Simulation summary

r²SCAN+rVV10 predicts that tetragonal WSi2 (001)/cubic BaTe (100) (remark: this method failed a lab check: work of separation) has a work of separation of 0.891 J/m².
r²SCAN+rVV10 with HSE06 band edges predicts that a cubic NaBr (110)/monoclinic Ca3WO6 (10-1) stack has a valence offset (film less substrate) of 0.200 eV and a conduction offset (film less substrate) of 0.918 eV.